DFT results

r²SCAN + spin-orbit coupling run on orthorhombic B2Ca3N4 [Cmce, #64] finished: bandgap (r2SCAN, SOC included) = 2.98 eV
r2SCAN meta-GGA run on orthorhombic AuEr2 [Pnma, #62] finished: CIELAB lightness L* = 77, a* coordinate in CIELAB color space = -2, CIE b* = 6, CIELAB chroma C* = 7
r²SCAN+rVV10 run on monoclinic Bi2Cs2PaS6 [C2/m, #12] finished: electron effective mass = 1.20 mₑ
r2SCAN meta-GGA run on τ-boride B6Hf3Ni20 finished: plasma frequency = 2.55 eV, √⟨v_F²⟩ = 1.95 ×10⁵ m/s, product of electrical resistivity ρ and carrier mean free path λ = 16.0 ×10⁻¹⁶ Ω m²